{"formula": "Mg8S4Se3Te", "sg": "P3m1", "xc": "DFT-r2SCAN", "length of lattice vector a [angstrom]": 4.142, "cell length c [angstrom]": 27.08}
{"formula": "Hg2MgTe3", "sg": "I-4m2", "xc": "DFT-r2SCAN", "length of lattice vector a [angstrom]": 4.638, "cell length c [angstrom]": 19.48, "calculated density [g/cc]": 6.407, "mean distance to the closest neighbouring atom [angstrom]": 2.820, "average distance from Hg to its 4 nearest neighbors [angstrom]": 2.848}
{"formula": "BiCuOSe", "sg": "P4/nmm", "case": "As incorporated on the Se sublattice (AsSe), sublattice concentration 1/8", "xc": "DFT-PBEsol", "length of lattice vector a [angstrom]": 3.895, "cell length c [angstrom]": 8.940, "average nearest-neighbor distance at the 4-coordinate dopant site [angstrom]": 2.430, "relative change in volume per atom [%]": 0.385}
{"formula": "AlGaIn2N4", "sg": "P3m1", "xc": "DFT-PBEsol", "length of lattice vector a [angstrom]": 3.336, "cell length c [angstrom]": 21.84}